Computed values

an O vacancy near the interface of monoclinic HfO2(001) on amorphous SiO2, 0.7 Å into the monoclinic HfO2 from interface 1, at a site bonded to 2 Hf by HSE06 (remark: one site in one model; this method missed its lab check) => VBM-referenced vertical level of monoclinic HfO₂, charge +1 to 0 5.65 eV, lattice relaxation energy following the vertical +1 → 0 transition 1.13 eV, VBM-referenced vertical level of monoclinic HfO₂, charge 0 to +1 3.28 eV, lattice relaxation energy following the vertical 0 → +1 transition 1.23 eV, 1D configuration coordinate offset ΔQ, charge states +1/0 4.7 amu^½ Å